First-principles data

| Crystal | Symmetry | System | Theory | Remark | Formation energy [eV] |
|---|---|---|---|---|---|
| K$_2$Se$_4$SrTh | P2/m | neutral interstitial O atom, 32-atom cell, μ$_i$ = μ$_i$(pure element) | DFT-PBEsol | - | -1.44 |
| chalcocyanite (CuO$_4$S) | - | neutral vacant Cu site, 48-atom cell, μ$_i$ = μ$_i$(pure element) | PET-OMat-S (machine-learned potential) | not the ground state | 2.67 |
| Fe$_4$Ni$_5$Rh$_4$ | P$\bar{1}$ | neutral vacant Rh site, 26-atom cell, μ$_i$ = μ$_i$(pure element) | DFT-r2SCAN | - | 1.93 |
| GdRu3B2 | P6/mmm | neutral B vacancy, 36-atom cell, from the pure elements | DFT-PBEsol | - | 2.42 |
| Ba$_3$BiO$_9$Rh$_2$ | P$\bar{3}$m1 | neutral interstitial C atom, 30-atom cell, μ$_i$ = μ$_i$(pure element) | MACE-MPA-0 (machine-learned potential) | - | -1.34 |
| Al$_2$Ca$_3$Pt$_7$ | C2/m | neutral vacant Ca site (20-fold site), 36-atom cell, μ$_i$ = μ$_i$(pure element) | BLYP | doubtful: it includes the strain energy of another functional's geometry | 1.74 |
| BiScSe | P4/nmm | neutral interstitial H atom, 24-atom cell, μ$_i$ = μ$_i$(pure element) | AM05 | doubtful: it includes the strain energy of another functional's geometry | 0.29 |
| Hf$_3$Pd$_4$ | R$\bar{3}$ | neutral antisite Hf on the Pd sublattice (14-fold site), 28-atom host supercell, Hf-rich regime | DFT-PBEsol | - | 0.56 |
| In$_8$Mg$_2$Ni | P4/mmm | neutral interstitial C atom, 33-atom cell, μ$_i$ = μ$_i$(pure element) | DFT-PBEsol | - | 2.66 |
| Cd$_5$S$_8$Zn$_3$ | P3m1 | neutral vacant Zn site (site 2 of 3), 48-atom cell, μ$_i$ = μ$_i$(pure element) | DFT-r2SCAN | - | 4.66 |
| SnV$_3$ | P4/mmm | neutral vacant vanadium site (site 1 of 2), 32-atom host supercell, V-rich regime | DFT-HSE06 | doubtful: it includes the strain energy of another functional's geometry | 2.52 |
| AsLa$_2$Pd$_4$Sb$_3$ | P$\bar{4}$m2 | neutral vacant La site, 30-atom cell, μ$_i$ = μ$_i$(pure element) | r2SCAN+SOC | doubtful: it includes the strain energy of another functional's geometry | 4.49 |
| Ga$_2$In$_3$N$_5$ | Imm2 | neutral vacant In site (site 2 of 2), 30-atom cell, μ$_i$ = μ$_i$(pure element) | DFT-PBEsol | - | 6.09 |
| BaGe$_4$Rh$_6$ | P$\bar{6}$m2 | neutral interstitial N atom, 33-atom cell, μ$_i$ = μ$_i$(pure element) | SevenNet-l3i5 (machine-learned potential) | - | 1.30 |
| CrN$_4$Ti$_3$ | Pmmm | neutral antisite Cr on the Ti sublattice (site 1 of 2), 32-atom cell, μ$_i$ = μ$_i$(pure element) | DFT-HSE06 | doubtful: it includes the strain energy of another functional's geometry | 2.25 |
| CrKS$_2$ | R3m | neutral K interstitial, 28-atom cell, μ$_i$ = μ$_i$(pure element) | SevenNet-0 (machine-learned potential) | - | 1.83 |
| NbSi$_8$W$_3$ | P4/mmm | neutral vacant Si site (site 2 of 4), 48-atom cell, μ$_i$ = μ$_i$(pure element) | PET-OMat-S (machine-learned potential) | - | 2.53 |
| Pt$_{14}$TaV | P4/mmm | neutral vacant Pt site (site 2 of 5), 32-atom cell, μ$_i$ = μ$_i$(pure element) | optPBE-vdW | doubtful: it includes the strain energy of another functional's geometry | 0.30 |
| Fe$_2$LaSi | R3m | neutral antisite Si on the Fe sublattice (site 1 of 2), 32-atom cell, μ$_i$ = μ$_i$(pure element) | r2SCAN+rVV10 | - | -1.22 |
| GaAlS2Se | Cm | neutral Al vacancy, 30-atom cell, from the pure elements | DFT-r2SCAN | - | 5.56 |
| HgSSe$_2$Zn$_2$ | P3m1 | neutral antisite S on the Se sublattice (next to 3 Hg and 1 Zn), 24-atom cell, μ$_i$ = μ$_i$(pure element) | PET-MAD-S 1.6 (machine-learned potential) | - | -0.20 |
| Al$_3$CuGe$_2$Zr$_3$ | P$\bar{6}$2m | neutral vacant Al site, 27-atom cell, μ$_i$ = μ$_i$(pure element) | TM | doubtful: it includes the strain energy of another functional's geometry | 2.27 |
| Zr3Co2Cu3 | P31m | neutral Zr vacancy, 24-atom cell, from the pure elements | DFT-PBEsol | - | 3.59 |
| MoSi$_3$Ti$_4$ | Cmmm | neutral interstitial H atom, 32-atom cell, μ$_i$ = μ$_i$(pure element) | DFT-r2SCAN | - | -0.36 |
| Al$_2$OTi$_6$ | Fm$\bar{3}$m | neutral vacant Ti site, 36-atom cell, μ$_i$ = μ$_i$(pure element) | DFT-HSE06 | doubtful: it includes the strain energy of another functional's geometry | 2.82 |
| MgLa2Ni4Sb3 | P-4m2 | neutral Sb vacancy (4-fold site), 30-atom cell, from the pure elements | DFT-r2SCAN | - | 4.26 |
| Nb$_2$Pd$_9$V | P4/mmm | neutral antisite vanadium on the Nb sublattice, 24-atom cell, μ$_i$ = μ$_i$(pure element) | r2SCAN+D3(BJ) | doubtful: it includes the strain energy of another functional's geometry | 0.28 |
| B$_2$FeNb$_2$ | P4/mbm | neutral vacant Fe site, 30-atom cell, μ$_i$ = μ$_i$(pure element) | DFT-PBEsol | - | 2.28 |
| CaMgP | I4/mmm | neutral Mg vacancy, 30-atom cell, from the pure elements | PET-OMAD-S (machine-learned potential) | - | 0.59 |
| CsH$_6$IrPb | P3m1 | neutral vacant Cs site, 72-atom cell, μ$_i$ = μ$_i$(pure element) | DFT-HSE06 | doubtful: it includes the strain energy of another functional's geometry | 2.97 |
| BiO$_6$Sr$_3$ | R$\bar{3}$ | neutral antisite Sr on the Bi sublattice (site 2 of 2), 40-atom cell, μ$_i$ = μ$_i$(pure element) | DFT (LDA) | doubtful: it includes the strain energy of another functional's geometry | 1.46 |
| Hf$_2$Mo$_3$Nb | R$\bar{3}$m | neutral vacant Nb site, 24-atom cell, μ$_i$ = μ$_i$(pure element) | DFT-PBEsol | - | 3.29 |